First-principles data

formula & case & theory & nearest-neighbour Mo–Zn distance, charge state +3 [angstrom] & nearest-neighbour Mo–Zn distance, charge state +2 [angstrom] & nearest-neighbour Mo–Zn distance, charge state +1 [angstrom] & nearest-neighbour Mo–Zn distance, charge state 0 [angstrom] \\
\hline
sphalerite ZnTe & interstitial Mo & DD-RSH-CAM & 2.90 & 2.85 & 2.79 & 2.68 \\